Simulation summary

When an isolated Ti adatom on monolayer WS2 under 1.5% biaxial tensile strain is calculated with transition-state theory on PBEsol with r2SCAN+rVV10's prefactor (remark: the same calculation in r2SCAN+rVV10 missed its lab check on barriers), the k_hop per path along the easiest direction (T = 25 °C) is 140 s⁻¹, the k_hop per path along the easiest direction (T = 100 °C) is 22000 s⁻¹, the k_hop per path along the easiest direction (T = 250 °C) is 7.4e+06 s⁻¹ and the k_hop per path along the easiest direction (T = 400 °C) is 1.8e+08 s⁻¹.